Compound, Space group, Functional, Result
C16H12N2S2, P2_1/m, r2SCAN+rVV10, "electrons per atom (filled shells, S 3p) 3.9; band centre from the valence band top (filled shells, S 3p) -3.13 eV"
Ba2Rh2Sn, C2/c, r2SCAN meta-GGA, formation energy -0.5 eV/atom
Zr2TaPt, P4/mmm, r2SCAN meta-GGA, states at the Fermi level per eV per atom of its element (Zr 4d) 0.68; states at the Fermi level per eV per atom of its element (Ta 5d) 1.13; states at the Fermi level per eV per atom of its element (Pt 5d) 0.19
Mo2GeB, P6_3/mmc, r2SCAN meta-GGA, permittivity at 633 nm (ε1) -0.36; permittivity at 633 nm (ε2) 23